First-principles data

At the DFT (r2SCAN) level, hexagonal ZnBaGe (P6$_3$/mmc) (fixed CaZnGe cell) (remark: without LO-TO splitting) shows a highest-frequency Γ mode without LO–TO splitting of 251 1/cm.

At the DFT (r2SCAN) level, Cu5Au (P2/m) shows an atomic volume of 12.5 Å³ per atom.

According to rSCAN, HfNb3N4 (Pmm2) has a near-Fermi-level density of states (DOS, window half-width ≈ 0.2 eV) of 0.375 states/eV per atom.

At the SevenNet-l3i5 (machine-learned potential) level, orthorhombic Ge$_5$C (Imm2) (remark: doubtful: it relaxed to a cell whose proportions differ from the given one's by over 8%) shows a formation energy from the elements of 0.31 eV atom⁻¹.

At the DFT (r2SCAN) level, orthorhombic WTiB (Cmcm) shows a volumetric mass density of 10.95 g/cm3, an avg. NN distance r$_{NN}$ of 2.220 Å, an a of 3.223 Å, a cell length b of 14.75 Å, a unit cell dimension c of 3.095 Å and a mean distance between the titanium site and the 6 closest atoms of 2.368 Å.

At the HSE06+D3(BJ) level, monoclinic Ta$_2$PdS$_4$Se$_2$ (C2/m) shows a formation energy from the elements of -1.00 eV atom⁻¹.

According to rMS-RPBEl, Ni5SiP (P4/mmm) has a near-Fermi-level density of states (DOS, window half-width ≈ 0.2 eV) of 0.557 states/eV per atom.

According to optB86b-vdW, ZnPS3 (C2/m) (remark: doubtful: it includes the strain energy of another functional's geometry) has a formation energy from the elements of -0.53 eV atom⁻¹.

According to hybrid DFT (HSE06), tetragonal LaBaS$_2$F (P4/nmm) (+1% biaxial strain parallel to (100)) has a calculated E$_g$^dir of 1.309 eV, a strain energy per atom of 1.627 meV atom⁻¹ and a mean in-plane stress σ$_∥$ (positive = tensile) of 0.991 GPa.

At the DFT (LDA) level, monoclinic SnCO$_2$Cl (C2/m) (remark: doubtful) shows a CBM effective mass of 4.27 m₀.

At the PET-MAD-S 1.6+D3(BJ) (machine-learned potential) level, triclinic GaAlCdSe$_3$Te (P1) (+3% biaxial strain parallel to (100)) shows an atomic volume of 28.1 Å³ per atom.

According to SevenNet-0 (machine-learned potential), tetragonal ZrSc$_4$C$_4$ (I4/m) has a C44 of 56.42 GPa, a ν (Hill average) of 0.287, a longitudinal wave velocity of the polycrystalline aggregate of 7.506 km/s, a transverse wave speed c$_T$ in a polycrystalline solid of 4.100 km/s and a θ$_D$ from elastic constants of 557.8 K.

At the DFT-PBEsol level, rhombohedral AlCsSbH (R3m) (remark: doubtful) shows a reciprocal of the direction-averaged inverse hole effective mass of 0.274 m₀.

According to hybrid DFT (HSE06), HfSi (Cmcm) has a formation energy from the elements of -0.87 eV atom⁻¹. When HfSi (Pnma) is measured, the formation enthalpy is -142 kJ/mol (298 K).

According to DFT (r2SCAN), orthorhombic ordered In$_{0.2}$Ga$_{0.8}$As$_{0.8}$P$_{0.2}$ (Imm2) has a formation energy from the elements of -0.43 eV atom⁻¹.

At the hybrid DFT (HSE06) level, LiOsF6 (R-3) shows a largest single-site spin moment (m$_{max}$) of 1.725 Bohr magnetons.

According to PET-MAD-S 1.6 (machine-learned potential), trigonal V$_5$Ta (P$\bar{3}$m1) has a B$_0$ of 146 GPa.

According to DFT (LDA), tetragonal CuTiGeSi (P4/nmm) has a calculated band gap E$_g$ of 0.00 eV.

At the DFT (r2SCAN) level, monoclinic YSeO$_3$F (P2$_1$/m) ([100] axis strained uniaxially by +0.75%) shows a maximum distance from Y to its first-shell neighbors of 2.398 Å and an average transverse strain of -0.164 %.

At the SevenNet-0 (machine-learned potential) level, trigonal VTiZr$_4$N$_6$ (P3m1) shows a lowest q = 0 optical phonon frequency ν$_{opt}$ (minus sign if imaginary) of 73.51 1/cm.

At the PET-MAD-S 1.6 (machine-learned potential) level, orthorhombic SnCGeSi$_5$ (Pmm2) (remark: without LO-TO splitting) shows a highest-frequency Γ mode without LO–TO splitting of 666 1/cm.

According to DFT-PBEsol, cubic SnAuCu (F$\bar{4}$3m) has a lowest q = 0 optical phonon frequency ν$_{opt}$ (minus sign if imaginary) of 115.5 1/cm.

According to hybrid DFT (HSE06), trigonal AgPd$_2$S$_3$ (P$\bar{3}$m1) has a formation energy from the elements of -0.34 eV atom⁻¹.

At the LDA (VWN) level, tetragonal Al$_3$Ru$_2$ (I4/mmm) (+1.12% shear, axes [100] and [001]) shows a near-Fermi-level density of states (DOS, window half-width ≈ 0.2 eV) of 0.284 states/eV per atom.